Simulation summary

| formula | symmetry | case | method | result |
|---|---|---|---|---|
| MgNbOsGa | F4̄3m | - | r2SCAN | harmonic average of the effective mass of holes over crystal directions 0.451 m_e |
| ordered Ga₀.₄Al₀.₆As (010) surface | Cm | d_slab = 6.0 Å | PBEsol | E_vac − E_CBM 5.04 eV |